First-principles data

When the neutral V_S defect (site 2 of 3) in BeLa3CrS7 [P6_3, no. 173] (24-atom simulation cell) is calculated with TM (remark: not the ground state), the cell spin magnetic moment is 8 μB and the maximum atom-resolved spin moment is 3.438 μB. We ran PBEsol+SOC on WCo3Al2 [P4/mmm, no. 123] and found that its mean density of states in a window of roughly ±0.2 eV centred on EF is 0.463 states/eV per atom. We ran DFT (r2SCAN) on CoPtNi2Al2 [P4mm] and found that its elastic stiffness c13 is 168.1 GPa, its elastic stiffness c33 is 226.1 GPa, its elastic stiffness c44 is 143.5 GPa, its maximum atom-resolved spin moment is 1.682 μB, its νH is 0.315 and its longitudinal wave velocity of the polycrystalline aggregate is 5.484 km/s. We ran DFT (PBEsol) on the Zr2PbC MAX phase(11-20) surface (film thickness 6.7 Å) and found that its WF is 3.37 eV. We ran DFT (r2SCAN) on the neutral V_Cl defect in a sheet of TeAsCl (36-atom simulation cell) and found that its cell spin magnetic moment is 1 μB and its maximum atom-resolved spin moment is 0.086 μB. We ran DFT (r2SCAN) on Sc4BBr3Cl2 [C2/m, no. 12] and found that its cell length a is 16.74 Å, its b is 3.648 Å, its c lattice constant is 7.613 Å, its volumetric mass density is 3.665 g/cm3, its avg. NN distance rNN is 2.519 Å and its ∠(a, c) of the conventional cell is 102.4 deg. When ScFeSi [I4/mmm, no. 139] is calculated with hybrid DFT (HSE06), the mean density of states in a window of roughly ±0.2 eV centred on EF is 0.225 states/eV per atom. When YRu4Sn6 [I-42m, no. 121] is calculated with hybrid DFT (HSE06) (remark: doubtful: it includes the strain energy of another functional's geometry), the ΔEf is -0.43 eV per atom. We ran DFT (PBEsol) on a neutral H interstitial in Ag2SnGeBr6 [R3] (40-atom cell) and found that its calculated maximum gap around the Fermi energy is 1.545 eV and its calculated energy gap between occupied and unoccupied states is 0.000 eV. When the CsHO(100) surface [Pnma, no. 62] (film thickness 11.0 Å) is calculated with r2SCAN+rVV10, the EA is 0.48 eV. We ran rVV10 on a sheet of TeSe2 [C2/m] (4 layers) and found that its cleavage energy is 0.52 J/m². When Sn2S3 [R-3, no. 148] is calculated with rev-vdW-DF2, the electron effective mass is 0.62 m_e. We ran PET-OMAD-S (machine-learned potential) on the neutral V_Mo defect (next to 7 Nb and 1 Ti) in TiNb5Mo6 [Immm, no. 71] (24-site supercell, all Δμ = 0 relative to the elemental phases) and found that its defect formation energy is 2.55 eV. When GaAl2N2P [P3m1, no. 156] is calculated with WC, the mean density of states in a window of roughly ±0.4 eV centred on EF is 0.066 states/eV per atom. When a sheet of At2Br [C2] (4 layers) is calculated with TASK, the ionization potential is 6.22 eV. When TiNb2Mo3 [Amm2, no. 38] is calculated with vdW-DF3-opt2, the mean density of states in a window of roughly ±0.2 eV centred on EF is 0.993 states/eV per atom. We ran SevenNet-0 (machine-learned potential) on Fe5Si [P4/mmm, no. 123] (remark: doubtful: it relaxed to a cell whose proportions differ from the given one's by over 8%) and found that its volume per atom is 11.5 Å³/atom. We ran hybrid DFT (HSE06) on Cs4SrCaMg2Bi4 [I-42m, no. 121] and found that its hole effective mass (harmonic mean over directions) is 0.709 m_e and its formation energy referenced to the P-4m2 phases of Cs2SrMgBi2 and Cs2CaMgBi2 is 0.718 meV per atom. When the Ru2CoCuAl4(110) surface [P4mm, no. 99] (film thickness 6.3 Å) is calculated with PET-OMat-S (machine-learned potential), the surface energy σ is 1.83 J/m². When the neutral V_Al defect (next to 10 Al and 1 Mn) in MnCoAl12 [Amm2, no. 38] (42-site supercell, all Δμ = 0 relative to the elemental phases) is calculated with r2SCAN+rVV10, the defect formation energy is 0.55 eV. We ran DFT (PBEsol) on the Cu_Mn defect (7-fold site) in LaMn3Ge2 [P6_3/mmc, no. 194] (16.7% Cu substitution) (remark: doubtful: the cells may differ in a second way, such as a distortion that only some of them made, so their differences needn't come from the stated change) and found that its mean density of states in a window of roughly ±0.4 eV centred on EF is 0.743 states/eV per atom, its spin polarization near EF is 3.07 %, its cell spin magnetic moment is 5.11 μB and its maximum atom-resolved spin moment is 2.745 μB. We ran HSEsol on a thin (11-20)-oriented layer of Ca2SF2 (approximately 10 Å thick, indexed in the unit cell of the ordered structure) and found that its EA is 1.24 eV. We ran vdW-DF2 on the N_O defect (next to 3 Al and 1 Mg) in Mg2GaAl3O8 [R3m, no. 160] (1-in-32 replacement) (remark: doubtful: it includes the strain energy of another functional's geometry) and found that its substitutional energy is 6.22 eV. When BaSrCaRuO6 [F-43m, no. 216] is calculated with OFR2 (remark: not the ground state), the magnetization M is 0.20 μB per atom. When the neutral Cu_i defect in GaAl3PAs3 [P3m1, no. 156] (32-site supercell, all Δμ = 0 relative to the elemental phases) is calculated with DFT-LDA (remark: doubtful: it includes the strain energy of another functional's geometry), the defect formation energy is 1.63 eV. In the lab, CsCaI3 (Pnma) shows a density of 4.1 g/cm³ (single crystal). When CsCaI3 [R-3c, no. 167] is calculated with hybrid DFT (HSE06), the cell length a is 8.792 Å, the c lattice constant is 21.07 Å, the volumetric mass density is 3.912 g/cm3, the avg. NN distance rNN is 3.282 Å and the shortest interatomic distance is 3.123 Å. We ran hybrid DFT (HSE06) on the Hf2Zr2CN(100) surface [Cmmm, no. 65] (film thickness 7.5 Å) and found that its WF is 3.45 eV. When Ca2Zn3Ge [Pmc2_1, no. 26] is calculated with hybrid DFT (HSE06), the mean density of states in a window of roughly ±0.4 eV centred on EF is 0.283 states/eV per atom. We ran DFT (PBEsol) on a neutral Sc-on-In antisite (site 3 of 3) in Sc5In3N8 [Cmmm] (32-atom cell, from the pure elements) and found that its defect formation energy is -4.66 eV. When Pt substituting for Ir in V2Ru3Ir3 [P-6m2] (1 in 9) is calculated with DFT (r2SCAN), the cell length a is 5.412 Å, the c lattice constant is 4.295 Å, the doped-site bond distance d_avg, averaged over the 12 nearest neighbours is 2.700 Å and the relative change in volume per atom is 0.237 %. We ran DFT (PBEsol) on the Fe_Si defect in ZnIn2SiO6 [R-3, no. 148] (1-in-4 replacement) and found that its substitutional energy is 4.89 eV. As measured, undoped Zn2SiO4 (willemite, R-3) has a band gap of 5.4 eV. We ran hybrid DFT (HSE06) on the Pb_Zn defect in Zn2SiO4 phase II (1-in-8 replacement) and found that its calculated maximum gap around the Fermi energy is 3.660 eV and its calculated energy gap between occupied and unoccupied states is 3.660 eV.